Simulation summary

- diffusion of subsurface N toward the Co/Si-terminated CoSi(100) surface, 1.3 N atoms/nm², from the lowest-energy site at a depth of 2.15–4.3 Å to the lowest-energy site within 2.15 Å below the surface: rev-vdW-DF2 (remark: not checked against measurements; a lower route may have been missed) overall activation barrier E<sub>a</sub> (not ZPE-corrected) 0.97 eV, ΔZPE‡ -0.04 eV, attempt frequency at 300 °C 9.5e+12 s⁻¹
- outward diffusion of F at the Al/Ru-terminated RuAl(110) surface, the most weakly bound atom of an adsorbed layer of 5.3 F atoms/nm² (4 per cell), with the others left on the surface, from its most stable site up to 2.15 Å deep to that on the surface: rev-vdW-DF2 (remark: not checked against measurements) overall activation barrier E<sub>a</sub> (not ZPE-corrected) 0.01 eV, ΔZPE‡ -0.02 eV, attempt frequency at 300 °C 6.2e+12 s⁻¹
- H diffusion away from the bulk at the Si-terminated PtSi(011) surface, lattice parameters b < a < c, adsorbed H at 10.1 atoms/nm² (8 per cell), the weakest-bound one taken from its lowest-energy site up to 2.37 Å deep to its lowest-energy surface site, others left on the surface: r2SCAN+rVV10 on rescaled rev-vdW-DF2 geometries (remark: not checked against measurements) overall activation barrier E<sub>a</sub> (not ZPE-corrected) 0.31 eV
- Ru(0001) whose terrace holds 1.0 I atoms per nm², etch step *Ru + *I → RuI(g) (the Ru is an adatom, and takes I from the terrace), surface unit cell of 1.01 nm²: RPBE//r2SCAN+rVV10 (remark: not checked against measurements; its electronic state is in doubt; the open-shell product is less sure; the products lie above the transition state; the saddle covers only part of the step) overall barrier including desorption (largest rise from any state to a later one) 4.72 eV
- outward diffusion of Cl at the Al-terminated γ-TiAl(110) surface, indices of the four-atom cell, 1.5 Cl atoms/nm², from its most stable site 2.15 to 5 Å deep to that up to 2.15 Å deep: r2SCAN+rVV10 on rescaled rev-vdW-DF2 geometries (remark: not checked against measurements; the slab may have a lower magnetic state; metastable, as a structure with a displaced host atom lies lower; the saddle leads to a state with a displaced host atom) overall activation barrier E<sub>a</sub> (not ZPE-corrected) 1.57 eV
- α-quartz SiO<sub>2</sub> (10-10) slab, vicinal silanol coverage 7.6 nm⁻², etch step (*O)3Si(OH) + H2O(g) + H2O(g) → (*O)2Si(OH)2 + *OH + H2O(g) (H2O breaking the Si-O back bond, with a second H2O as the proton's relay), 1.31 nm² supercell: HSE06-D3(BJ)//r2SCAN+rVV10 with a CCSD(T) cluster correction (remark: r2SCAN+rVV10 missed its lab check on barriers; a better way to the gas may need less; a lower path may exist) overall energy barrier (largest increase from any state to a subsequent one, including desorption) 3.13 eV
- inward diffusion of N at the Si-terminated hexagonal MoSi2(10-11) surface, the most weakly bound atom of an adsorbed layer of 5.6 N atoms/nm² (4 per cell), with the others left on the surface, from its most stable site up to 2.15 Å deep to that 2.15 to 4.3 Å deep: r2SCAN+rVV10 on rescaled rev-vdW-DF2 geometries (remark: not checked against measurements; the layer reconstructs the surface, and other reconstructions may be lower; metastable, as a structure with another adatom moved lies lower; a lower route may have been missed) overall activation barrier E<sub>a</sub> (not ZPE-corrected) 2.60 eV
- Cl penetration into Cu(111), θ = 2.0 Cl atoms nm⁻², penetration from the preferred surface site to the preferred site 2.15–4.3 Å deep: r2SCAN+rVV10 on rescaled rev-vdW-DF2 geometries (remark: not checked against measurements; a whole plane shifted sideways, so it may depend on the slab's size; the saddle leads to a state with a displaced host atom) overall activation barrier E<sub>a</sub> (not ZPE-corrected) 5.42 eV
- GaN(10-10), with one NH2 on each top Ga and one H on each top N, reaction N-H* + Ga(NMe2)3 → N-Ga(NMe2)2* + HNMe2 (first ligand exchange), 0.99 nm² cell: RPBE//r2SCAN+rVV10 (remark: r2SCAN+rVV10 missed its lab check on barriers; the path ends above the lowest product, and the step's own rise may be far lower) overall energy barrier including desorption (largest rise from any state to a later one) 1.59 eV
- H diffusion into the stepped Rh(211) surface, H coverage 15.5 nm⁻² (11 per cell), least strongly bound atom, lowest-energy adsorption site → lowest-energy subsurface site (depth ≤ 2.15 Å), others stay on the surface: rev-vdW-DF2 (remark: not checked against measurements) overall activation barrier E<sub>a</sub> (not ZPE-corrected) 0.73 eV, ΔZPE‡ 0.03 eV, attempt frequency at 300 °C 8.6e+12 s⁻¹
- H-terminated Si(100)-(2×1) with one H per dimer atom, reaction Si-H* + Zr(NEtMe)4 → Si-Zr(NEtMe)3* + HNEtMe (ligand exchange on a hydrogen-ended surface), 1.18 nm² surface cell: r2SCAN+rVV10 (remark: not checked against measurements; the saddle covers only part of the step) overall energy barrier including desorption (largest rise from any state to a subsequent one) 0.56 eV
- hydroxylated monoclinic HfO<sub>2</sub>(001) with 7.6 bridging OH/nm², reaction O-H* + Ta(NtBu)(NEt2)3 → O-Ta(NtBu)(NEt2)2* + HNEt2 (first ligand exchange), surface cell area 1.06 nm²: rev-vdW-DF2//r2SCAN+rVV10 (remark: r2SCAN+rVV10 missed its lab check on barriers; a lower path may exist; the path ends above the lowest product, and the step's own rise may be far lower) overall energy barrier including desorption (largest rise from any state to a later one) 0.87 eV
- H penetration into Pt(111), 5 H adatoms per cell (10.6 per nm²), the least tightly bound one going from its lowest-energy absorbed state up to 2.15 Å deep to the lowest-energy one 2.15–4.3 Å deep, the rest staying on the surface: RPBE on rescaled rev-vdW-DF2 geometries (remark: not checked against measurements) overall activation barrier E<sub>a</sub> (not ZPE-corrected) 0.21 eV
- out-diffusion of C toward the Ni-terminated δ-Ni<sub>2</sub>Si(100) surface, axis setting b < a < c, 1.9 C atoms nm⁻², from the most stable site in the 2.15–4.3 Å depth window to that in the 0–2.15 Å window: BEEF-vdW on rescaled rev-vdW-DF2 geometries (remark: not checked against measurements; the saddle leads to a state with a displaced host atom) overall activation barrier E<sub>a</sub> (not ZPE-corrected) 0.65 eV
- H-terminated GaP(001)-(2×2), reaction Ga(C2H5)3(g) + H* → Ga(C2H5)2* + C2H6(g) (exchange with a surface group; the molecule's C atom bonds to the surface group's H atom, and the rest of the molecule stays on the surface) at a surface P atom, each dimer carrying one hydrogen atom, supercell area 1.18 nm²: ωB97M-V//r2SCAN+rVV10 (remark: not checked against measurements; includes a rearrangement after desorption) overall energy barrier including desorption (largest rise from any state to a later one) 1.15 eV
- clean (-111) facet of m-ZrO<sub>2</sub>, etch step *Zr + *OH + HF(g) → *Zr-F + H2O(g) (HF turning OH into H2O; once the site has reacted with 1 HF), surface unit cell of 1.33 nm²: r2SCAN+rVV10 (remark: not checked against measurements; a higher saddle may lie on the way; no saddle was found; the barrier from the intact adsorbed state is unknown) overall barrier including desorption (largest rise from any state to a later one) 0.77 eV
- in-diffusion of N at Si/Ti-terminated C54-TiSi<sub>2</sub>(131), axes a < b < c, the most weakly bound atom of an adsorbed layer of 9.5 N atoms/nm² (7 per cell), with the others left on the surface, from its most stable site up to 2.15 Å deep to that 2.15 to 4.3 Å deep: r2SCAN+rVV10 on rescaled rev-vdW-DF2 geometries (remark: not checked against measurements; the layer reconstructs the surface, and other reconstructions may be lower) overall activation barrier E<sub>a</sub> (not ZPE-corrected) 2.17 eV